First-principles data

At the r2SCAN with HSE06 band edges level, the VIr/AlAs(001) metal-semiconductor junction (remark: this method failed its lab check) shows an n-type SBH of 0.74 eV and a p-type SBH of 1.25 eV.